Ag2AlGaGeO6 (No. 5)
functional: PBEsol
electron effective mass: 0.44 m_e

C6H8I2N2Ni (No. 13)
functional: HSE06
electron effective mass: 1.88 m_e

SiSn (No. 82), +0.8% biaxial strain in the (001) plane
functional: r2SCAN
remark: doubtful
electron effective mass: 0.14 m_e

PbGe3O8 (C2/m)
functional: r2SCAN
electron effective mass: 0.19 m_e

KGaPbS4 (I-4), on the lattice of KGaSnS4
functional: HSE06
electron effective mass: 0.69 m_e

Zr3Pt4As4 (I-42m), on the lattice of Zr3Pt4Sb4
functional: HSE06
electron effective mass: 0.19 m_e

CdBi2S4 (No. 166)
functional: LDA
electron effective mass: 0.16 m_e

C6H3I3 (P212121), at 3 GPa
functional: r2SCAN+D3(BJ)
remark: doubtful: two programs disagree under rVV10
electron effective mass: 1.30 m_e

C14Cl8S2 (No. 14)
functional: rVV10
electron effective mass: 1.70 m_e

Sr3Zn3SeTeS4 (No. 5)
functional: r2SCAN
electron effective mass: 0.22 m_e

SbGaO3 (No. 99)
functional: vdW-DF
electron effective mass: 0.38 m_e

Ta2SnO6 (No. 15), at 10 GPa
functional: PBEsol
remark: doubtful
electron effective mass: 1.61 m_e

ScSn2TaO6 (No. 225)
functional: BEEF-vdW
electron effective mass: 0.28 m_e

3R-InAgO2, +1.12% shear strain between [1-100] and [11-20]
functional: PBEsol
remark: doubtful: the gap is so narrow that the bands may be inverted
electron effective mass: 0.30 m_e

Cu2C2N2SeS (No. 6)
functional: PBEsol
electron effective mass: 1.69 m_e

cubic ScPb2TaO6 (No. 225), at 6 GPa
functional: r2SCAN
electron effective mass: 0.28 m_e